DFT results

zincblende SiC, iron dopant on a carbon site (Fe_C), defect charge +2, spin moment 2 μ_B, off-center Fe in a vacancy-interstitial-like configuration
functional: DFT (r2SCAN)
minimum principal value of the onsite force-constant tensor Φ_ii of the iron atom: 6.8 eV/Å²
middle eigenvalue of the on-site force-constant matrix of Fe: 20.8 eV/Å²
on-site spring constant k_max of iron in the direction of greatest stiffness: 20.8 eV/Å²

wurtzite AlN (space group P63mc), Fe on Al's site, charge +1, 4 unpaired electrons
functional: DFT (r2SCAN)
remark: sensitive to a small gap between the defect's levels
minimum principal value of the onsite force-constant tensor Φ_ii of the iron atom: 20.6 eV/Å²
middle eigenvalue of the on-site force-constant matrix of Fe: 20.6 eV/Å²
on-site spring constant k_max of iron in the direction of greatest stiffness: 20.7 eV/Å²

β-Si3N4 (space group P63/m), interstitial Fe, charge +1, 3 unpaired electrons
functional: DFT (PBEsol)
minimum principal value of the onsite force-constant tensor Φ_ii of the iron atom: 3.3 eV/Å²
middle eigenvalue of the on-site force-constant matrix of Fe: 3.3 eV/Å²
on-site spring constant k_max of iron in the direction of greatest stiffness: 3.7 eV/Å²

wurtzite GaN (space group P63mc), Fe on Ga's site, neutral, 5 unpaired electrons
functional: hybrid DFT (HSE06)
minimum principal value of the onsite force-constant tensor Φ_ii of the iron atom: 17.6 eV/Å²
middle eigenvalue of the on-site force-constant matrix of Fe: 18.7 eV/Å²
on-site spring constant k_max of iron in the direction of greatest stiffness: 18.7 eV/Å²

ZnInGaO4 (space group R3m), interstitial Fe, ordered model, charge +3, 5 unpaired electrons
functional: DFT (PBEsol)
minimum principal value of the onsite force-constant tensor Φ_ii of the iron atom: 10.3 eV/Å²
middle eigenvalue of the on-site force-constant matrix of Fe: 13.3 eV/Å²
on-site spring constant k_max of iron in the direction of greatest stiffness: 14.4 eV/Å²

Ge-I, iron at an interstitial site (Fe_i), charge state +1, 3 unpaired electrons
functional: DFT (r2SCAN)
remark: rough, as its electronic state depends on the k-points; rough, as an atom is too loosely held to be harmonic
minimum principal value of the onsite force-constant tensor Φ_ii of the iron atom: 2.4 eV/Å²
middle eigenvalue of the on-site force-constant matrix of Fe: 2.6 eV/Å²
on-site spring constant k_max of iron in the direction of greatest stiffness: 5.9 eV/Å²

zincblende GeSi, iron dopant on a germanium site (Fe_Ge), ordered configuration, -1 charge state, spin moment 1 μ_B
functional: DFT (r2SCAN)
remark: rough, as its electronic state depends on the k-points
minimum principal value of the onsite force-constant tensor Φ_ii of the iron atom: 13.4 eV/Å²
middle eigenvalue of the on-site force-constant matrix of Fe: 13.4 eV/Å²
on-site spring constant k_max of iron in the direction of greatest stiffness: 16.5 eV/Å²

bixbyite In2O3, iron at an interstitial site (Fe_i), charge state +3, 5 unpaired electrons
functional: DFT (PBEsol)
remark: rough, as an atom is too loosely held to be harmonic
minimum principal value of the onsite force-constant tensor Φ_ii of the iron atom: 12.4 eV/Å²
middle eigenvalue of the on-site force-constant matrix of Fe: 12.4 eV/Å²
on-site spring constant k_max of iron in the direction of greatest stiffness: 13.5 eV/Å²

cubic BAs (space group F-43m), Fe on B's site, charge +1
functional: DFT (PBEsol)
remark: from a small supercell, whose images affect the defect strongly
diagonal element of the isotropic on-site force-constant matrix of Fe: 20.8 eV/Å²

zincblende BN, iron at an interstitial site (Fe_i), defect charge of +2
functional: hybrid DFT (HSE06)
remark: from a small supercell, whose images affect the defect strongly; rough, as a distortion around the defect is nearly unstable
minimum principal value of the onsite force-constant tensor Φ_ii of the iron atom: 61.3 eV/Å²
middle eigenvalue of the on-site force-constant matrix of Fe: 61.3 eV/Å²
on-site spring constant k_max of iron in the direction of greatest stiffness: 62.9 eV/Å²

wurtzite ZnO (space group P63mc), Fe on Zn's site, charge +1, 5 unpaired electrons
functional: hybrid DFT (HSE06)
minimum principal value of the onsite force-constant tensor Φ_ii of the iron atom: 19.5 eV/Å²
middle eigenvalue of the on-site force-constant matrix of Fe: 20.9 eV/Å²
on-site spring constant k_max of iron in the direction of greatest stiffness: 20.9 eV/Å²